DFT results

Crystal  Space group  Case  Method  Remark  Result
V4IrNi3  R-3m, no. 166  -  MACE-MPA-0 (machine-learned potential)  -  average volume per atom 12.9 Å3/atom
Hf3B2N  P-3m1  -  RPA@r2SCAN  doubtful: it includes the strain energy of another functional's geometry  formation enthalpy -0.95 eV per atom
2H-CuCrO2  -  ε_biax = -1.5% in the (0001) plane  DFT (PBEsol)  -  total magnetic moment per atom 0.75 μB/atom
ZrSi5CGe5  P3m1, no. 156  -  hybrid DFT (HSE06)  doubtful: it includes the strain energy of another functional's geometry  formation enthalpy 0.33 eV per atom
Mo2Re2S7Te  Pm  -  rVV10  -  minimum optical phonon frequency ω_min at the Γ point (imaginary modes negative) 24.72 cm-1
Sr2Cu2HgO2Se2  I4/mmm  -  DFT (r2SCAN)  -  average volume per atom 18.9 Å3/atom
Ba3SiO5  I4/mcm, no. 140  -  hybrid DFT (HSE06)  -  calculated band-gap energy 5.06 eV
TmZnAl  P63/mmc, no. 194  -  MACE-MPA-0 (machine-learned potential)  -  average volume per atom 19.9 Å3/atom
Hf4Al3  P6/mmm, no. 191  ε_biax = +3% in the (0001) plane  PET-OMat-S (machine-learned potential)  -  ΔE vs. the undeformed cell 19.90 meV/atom; direction-averaged in-plane stress σ_ip (positive for tension) 5.583 GPa
Ti4FeAu3  P4/mmm, no. 123  under biaxial strain of +1.5% in the (110) plane, other dimensions fixed  DFT (r2SCAN)  doubtful  ΔE vs. the undeformed cell 6.931 meV/atom
CdZn4Se3Te2  Cm, no. 8  -  DFT (r2SCAN)  -  average volume per atom 26.1 Å3/atom
SrCu2O3  Pmmn, no. 59  -  DFT (PBEsol)  -  average volume per atom 13.1 Å3/atom